Mo2Nb3Ru (Cmmm), (010) surface, film 20.2 angstroms in thickness
functional: HISS
remark: doubtful: it includes the strain energy of another functional's geometry
surface energy σ: 3.05 J m⁻²

Sc3NiZn2 (P4/mmm), (110) surface, 9.1 Å film
functional: DFT-r2SCAN
surface energy σ: 1.41 J m⁻²

AlGa2Sr (Pnma), (010) surface, film 10.4 angstroms in thickness
functional: PET-OMat-S (machine-learned potential)
surface energy σ: 0.75 J m⁻²

Ba3Lu2O6 (I4/mmm), (101) surface, film 4.2 angstroms in thickness
functional: r2SCAN+rVV10
surface energy σ: 0.88 J m⁻²

Cr4Ni (Fmmm), (001) surface, film 9.9 angstroms in thickness
functional: MEAM (force field)
surface energy σ: 2.34 J m⁻²

HgMg2Se5Zn2 (I-4m2), (100) surface, film 4.1 angstroms in thickness
functional: PET-MAD-S 1.6 (machine-learned potential)
surface energy σ: 0.36 J m⁻²

Ba3In2Pd7 (C2/m), (100) surface, film 14.0 angstroms in thickness
functional: DFT-r2SCAN
surface energy σ: 0.87 J m⁻²

CaRuSn (P4/nmm), (100) surface, film 11.3 angstroms in thickness
functional: DFT-HSE06
remark: doubtful: it includes the strain energy of another functional's geometry
surface energy σ: 1.26 J m⁻²

CsLa2O4Rb (P-6m2), (11-20) surface, film 3.7 angstroms in thickness
functional: SevenNet-l3i5 (machine-learned potential)
surface energy σ: 0.34 J m⁻²

ScHfN2 (R-3m), (11-20) surface, 6.3 Å film
functional: DFT-r2SCAN
surface energy σ: 3.12 J m⁻²

Al4As3GaSb2 (I-4m2), (100) surface, film 4.2 angstroms in thickness
functional: DFT-PBEsol
surface energy σ: 0.58 J m⁻²

Mo3Ta (P4/nmm), (100) surface, film 9.5 angstroms in thickness
functional: DFT-HSE06
remark: doubtful: it includes the strain energy of another functional's geometry
surface energy σ: 3.84 J m⁻²

Pt3V2Zn (P4/mmm), (110) surface, film 3.8 angstroms in thickness
functional: DFT-r2SCAN
surface energy σ: 2.33 J m⁻²

CCOC (Ca2CuO2Cl2) (I4/mmm), (100) surface, film 3.8 angstroms in thickness
functional: DFT-HSE06
remark: doubtful: it includes the strain energy of another functional's geometry
surface energy σ: 0.58 J m⁻²

Hf2N2TiZr (Amm2), (010) surface, film 15.0 angstroms in thickness
functional: r2SCAN+SOC
remark: doubtful: it includes the strain energy of another functional's geometry
surface energy σ: 2.42 J m⁻²

Hf2PdCu2 (P4/mbm), (100) surface, 13.6 Å film
functional: DFT-HSE06
remark: doubtful: it includes the strain energy of another functional's geometry
surface energy σ: 1.81 J m⁻²

GaPdSc (P-6m2), (11-20) surface, film 13.1 angstroms in thickness
functional: DFT-HSE06
remark: doubtful: it includes the strain energy of another functional's geometry
surface energy σ: 1.61 J m⁻²

NSc2 (P63mc), (11-20) surface, film 8.0 angstroms in thickness
functional: HISS
remark: doubtful: it includes the strain energy of another functional's geometry
surface energy σ: 1.73 J m⁻²

ordered CdSe0.5Te0.5 (Cm), (010) surface, film 4.5 angstroms in thickness
functional: DFT-r2SCAN
surface energy σ: 0.24 J m⁻²

AuBaMg (P4/nmm), (101) surface, film 7.9 angstroms in thickness
functional: r2SCAN+SOC
surface energy σ: 0.68 J m⁻²

InSbTe2 (R-3m), (10-10) surface, 6.4 Å film
functional: DFT-PBEsol
surface energy σ: 0.34 J m⁻²

NaO6Pb2Ru (P21/c), (001) surface, film 16.1 angstroms in thickness
functional: DFT (LDA)
remark: doubtful: it includes the strain energy of another functional's geometry
surface energy σ: 1.05 J m⁻²

AsRhZr (F-43m), (110) surface, film 10.7 angstroms in thickness
functional: r2SCAN+rVV10
remark: doubtful: it includes the strain energy of another functional's geometry
surface energy σ: 2.04 J m⁻²

CaMgY2 (P4/mmm), (110) surface, film 10.6 angstroms in thickness
functional: DFT-HSE06
remark: doubtful: it includes the strain energy of another functional's geometry
surface energy σ: 0.84 J m⁻²

Co2Ge3O8 (C2/m), (100) surface, film 4.8 angstroms in thickness
functional: rigid-ion Morse (force field)
surface energy σ: 0.87 J m⁻²

Zr5NbC6 (C2/m), (010) surface, 4.9 Å film
functional: DFT-PBEsol
surface energy σ: 3.51 J m⁻²

ordered Mg0.5Cd0.5S (Pmmn), (010) surface, film 7.9 angstroms in thickness
functional: SCAN+rVV10
remark: doubtful: it includes the strain energy of another functional's geometry
surface energy σ: 0.58 J m⁻²

RbKCl2 (Fm-3m), (110) surface, 5.4 Å film
functional: DFT-HSE06
surface energy σ: 0.17 J m⁻²

HNa2PZn (P21/m), (100) surface, film 12.0 angstroms in thickness
functional: DFT-HSE06
surface energy σ: 0.28 J m⁻²

Al3Co2 (I4/mmm), (101) surface, film 8.6 angstroms in thickness
functional: DFT-HSE06
remark: doubtful: it includes the strain energy of another functional's geometry
surface energy σ: 2.24 J m⁻²

GaMgRu (I4mm), (110) surface, film 9.0 angstroms in thickness
functional: DFT (LDA)
remark: doubtful: it includes the strain energy of another functional's geometry
surface energy σ: 1.72 J m⁻²

TiPo (P63/mmc), (11-20) surface, 3.7 Å film
functional: TM
remark: doubtful: it includes the strain energy of another functional's geometry
surface energy σ: 0.64 J m⁻²